Simulation summary

α-quartz SiO2(0001) with 9.7 geminal silanols per nm², etch step (*O)SiF3 + FNO(g) → *ONO + SiF4(g) (FNO breaking the last Si-O back bond; once the site has reacted with 1 HF), 1.44 nm² cell
functional: RPBE//r²SCAN+rVV10
remark: not checked against measurements; a better way to the gas may need less
desorption energy of the gas-phase product: -0.12 eV